DFT results

NiAgCu2 intermetallic in P-3m1 / EAM (force field) / frequency of the lowest Γ-point optical mode (negative values denote imaginary frequencies): 51.86 cm^-1
CrCoAs (chromium cobalt arsenide) in P4/nmm / PET-OMat-S (machine-learned potential) / frequency of the lowest Γ-point optical mode (negative values denote imaginary frequencies): 116.9 cm^-1